First-principles data

| crystal | space group | case | functional | remark | result |
|---|---|---|---|---|---|
| Cu2O | Pn-3m | Cl on O's site next to a vacancy of O, charge -1, atom: Cl with 5 Cu at 2.15 to 2.72 Å, part of the defect | r2SCAN ΔSCF | such values missed their lab check, which had only other elements | Cl 2p core-level binding energy shift relative to substitutional Cl on the O site in charge state +1 -3.90 eV; Cl 2p BE shift due to initial-state effects, relative to the Cl-on-O defect at q = +1 -3.73 eV; final-state component of the Cl 2p CLS (vs. Cl_O with q = +1) -0.17 eV |
| 2H-WSe₂ | - | Cl on the Se site adjacent to Cl on the Se site, 2H polytype, at the measured lattice, charge 0, atom: Cl with 3 W at 2.52 to 2.53 Å and 6 Se at 3.24 to 3.25 Å, part of the defect | HSE06 ΔSCF on r2SCAN geometries | such values missed their lab check, which had only other elements | Cl 2p core-level binding energy shift relative to substitutional Cl on the Se site in charge state +1 -1.32 eV |
| sapphire (Al₂O₃) | - | C on the Al site adjacent to Cl on the O site, charge +2, atom: Cl with 3 Al at 2.15 to 2.28 Å, 1 C at 2.60 Å and 6 O at 2.62 to 2.72 Å, part of the defect | PBEsol ΔSCF on r2SCAN geometries | such values missed their lab check, which had only other elements | Cl 2p core-level binding energy shift relative to substitutional Cl on the O site in charge state +1 -0.85 eV |
| 4H-SiC | P63mc | C on Si's site next to Cl on C's site, 4H polytype, charge +1, on the C site with 4 Si at 1.88 to 1.90 Å and the Si site with 4 C at 1.88 to 1.89 Å, atom: Cl with 3 Si at 2.24 Å and 1 C at 2.65 Å, part of the defect | r2SCAN ΔSCF | such values missed their lab check, which had only other elements | Cl 2p core-level binding energy shift relative to substitutional Cl on the C site in charge state +3 -1.29 eV; Cl 2p BE shift due to initial-state effects, relative to the Cl-on-C defect at q = +3 -1.41 eV; final-state component of the Cl 2p CLS (vs. Cl_C with q = +3) 0.12 eV |
| wurtzite AlN | P6₃mc | Cl on the N site, charge 0, atom: Cl with 4 Al at 2.12 to 2.36 Å and 3 N at 2.73 Å, part of the defect | r2SCAN ΔSCF | such values missed their lab check, which had only other elements | Cl 2p core-level binding energy shift relative to substitutional Cl on the N site in charge state +2 -2.63 eV; Cl 2p BE shift due to initial-state effects, relative to the Cl-on-N defect at q = +2 -2.41 eV; final-state component of the Cl 2p CLS (vs. Cl_N with q = +2) -0.22 eV |
| monoclinic ZrO2 | P21/c | Cl on O's site next to interstitial O, charge -1, on the O site with 3 Zr at 2.05 to 2.16 Å, atom: Cl with 4 Zr at 2.47 to 2.84 Å and 10 O at 2.53 to 3.05 Å, part of the defect | HSE06 ΔSCF on r2SCAN geometries | such values missed their lab check, which had only other elements | Cl 2p core-level binding energy shift relative to substitutional Cl on the O site in charge state +1 -0.66 eV |
| β-Ga₂O₃ | - | C on the O site adjacent to Cl on the O site, charge +1, on the O site with 3 Ga at 1.84 to 1.94 Å, atom: Cl with 3 Ga at 2.27 to 2.42 Å and 5 O at 2.84 to 2.92 Å, part of the defect | HSE06 ΔSCF on r2SCAN geometries | such values missed their lab check, which had only other elements | Cl 2p core-level binding energy shift relative to substitutional Cl on the O site in charge state +1 -0.11 eV |
| diamond cubic Si | - | substitutional As adjacent to interstitial Cl, charge 0, atom: Cl with 1 Si at 2.06 Å, part of the defect | r2SCAN ΔSCF | such values missed their lab check, which had only other elements; one k-point can split like atoms by about 0.3 eV | Cl 2p binding energy minus that of interstitial chlorine in charge state +1 -1.58 eV; Cl 2p BE shift due to initial-state effects, relative to the Cl_i defect at q = +1 -1.67 eV; final-state screening term in ΔEB(Cl 2p) relative to Cl_i(q = +1) 0.09 eV |